Formula & Symmetry & System & Functional & Remark & Calculated smallest direct gap [eV] \\
\hline
Ag2MgSiS4 & I-42m, No. 121 & (100) surface, thickness t = 13.7 Å & HSE06 & - & 2.229 \\
lead cadmium zinc selenide PbCd2ZnSe4 & Cm, No. 8 & - & HSE06 & - & 1.940 \\
AlGa3P3Sb & R3m, No. 160 & - & HSE06 & - & 0.500 \\
PdSeI2 & P-1 & (110) surface, 10.7 Å film & HSE06 & - & 1.519 \\
lead tin sulfide Pb4SnS5 & C2/m, No. 12 & - & HISS+SOC & - & 0.303 \\
Mo2SeS3 & Pm, No. 6 & two-dimensional crystal, 1-layer slab & HSE06+D3 & - & 2.225 \\
thallium copper selenide TlCuSe & P4/nmm, No. 129 & two-dimensional crystal, 1-layer slab & HSE06 & - & 1.614 \\
MgSnBi2 & I-42d & (110) surface, 7.1 Å film & HSEsol & - & 0.656 \\
CuIn2AsTe2 & I-4m2 & - & r²SCAN & doubtful: the gap is so narrow that the bands may be crossed or inverted & 0.097 \\
Ba2PI & R-3m, No. 166 & (11-20) surface, thickness t = 4.7 Å & HSE06 & - & 2.002 \\
ZnHgSeTe & P3m1, No. 156 & (11-20) surface, thickness t = 4.3 Å & GGA-PBEsol & - & 1.924 \\
cadmium gallium tin oxide CdGa2SnO6 & C2/c, No. 15 & (001) surface, thickness t = 8.3 Å & r²SCAN & - & 1.310 \\